DFT results

MnSb2 (manganese antimonide) in Pa-3 / PBEsol / formation energy 0.10 eV/atom
FrCdCl3 (francium cadmium chloride) in Pm-3m, In_Cd, 1 in 8 / HSE06 (remark: doubtful: it includes the strain energy of another functional's geometry) / substitution energy 0.83 eV